Calculations on CdZn3Mn4S8 [No. 35] with r2SCAN meta-GGA yield a modulus of rigidity of 23 GPa and a Young's modulus (Y) of 62 GPa.

Calculations on Sr3UO6 [No. 14] with r2SCAN meta-GGA yield a modulus of rigidity of 45 GPa and a Young's modulus (Y) of 118 GPa.

Calculations on SrPbLa2Ni2Ru2O12 [No. 1] with r2SCAN meta-GGA yield a modulus of rigidity of 67 GPa and a Young's modulus (Y) of 177 GPa.

With r2SCAN+U+rVV10, we obtain for NiO2 [No. 227] a modulus of rigidity of 73 GPa and a Young's modulus (Y) of 185 GPa.